DFT results

- ordered AlTa0.5Nb0.5O4 (C2, monoclinic): MACE-MPA-0 (machine-learned potential) (remark: doubtful) lowest optical phonon at the zone centre (negative if imaginary) 154.8 cm⁻¹
- ZrPb2GeO6 (Amm2, orthorhombic), -3.6% biaxial strain in the (100) plane: PBEsol lowest optical phonon at the zone centre (negative if imaginary) -44.49 cm⁻¹, mean electronic relative permittivity 6.170, long-wavelength refractive index (mean over directions) 2.484
- Sn3N4 (tin nitride) (P31c, trigonal): PBEsol lowest optical phonon at the zone centre (negative if imaginary) 56.83 cm⁻¹
- Ta2O5 (Cmmm), -0.8% uniaxial strain along [001]: PBE lowest optical phonon at the zone centre (negative if imaginary) -44.54 cm⁻¹, mean electronic relative permittivity 5.407 [observed: unstrained Ta2O5 (phase not stated): electronic permittivity = 4.84 (refractive index squared)]
- VCoSi (vanadium cobalt silicide) (F-43m, cubic): PBEsol lowest optical phonon at the zone centre (negative if imaginary) 308.3 cm⁻¹
- ZrSSe (P3m1, trigonal): optB88-vdW lowest optical phonon at the zone centre (negative if imaginary) 111.0 cm⁻¹
- ordered In0.5Al0.5N (R3m, rhombohedral), on the lattice of InGaN2: PBEsol lowest optical phonon at the zone centre (negative if imaginary) 143.2 cm⁻¹
- SnO2 (tin oxide) (P42/nmc, tetragonal): PET-OMat-S (machine-learned potential) lowest optical phonon at the zone centre (negative if imaginary) 49.87 cm⁻¹
- SnSi2Ge3 (Imm2, orthorhombic), +1% uniaxial strain along [001], other dimensions held: SevenNet-0 (machine-learned potential) lowest optical phonon at the zone centre (negative if imaginary) 66.63 cm⁻¹
- ordered W0.5Mo0.5Si2 (Cmmm, orthorhombic), -3% biaxial strain in the (100) plane: LDA lowest optical phonon at the zone centre (negative if imaginary) 183.5 cm⁻¹
- ReSSe, two-dimensional crystal: PBEsol lowest optical phonon at the zone centre (negative if imaginary) 129.7 cm⁻¹
- IrCoAl2 intermetallic (Fm-3m, cubic): LDA lowest optical phonon at the zone centre (negative if imaginary) 206.0 cm⁻¹